We ran MACE-MPA-0 (machine-learned potential) on Ca2Sc2O5 (C2/m, monoclinic) and found that its shear modulus (Hill average) is 65.52 GPa, its Young's modulus (Hill average) is 168.0 GPa, its Poisson's ratio (Hill average) is 0.282, its longitudinal speed of sound in a polycrystal is 7.880 km/s, its transverse speed of sound in a polycrystal is 4.340 km/s and its elastic Debye temperature is 608.4 K.
We ran r2SCAN meta-GGA on ordered NaHgTe0.75Se0.25 (Cm, monoclinic) and found that its hole mass (harmonic mean over directions) is 0.492 m_e, its highest zone-centre vibration of the computed cell is 215.3 cm⁻¹ and its energy of mixing from NaHgSe and NaHgTe in the C2/m structure is 2.489 meV/atom.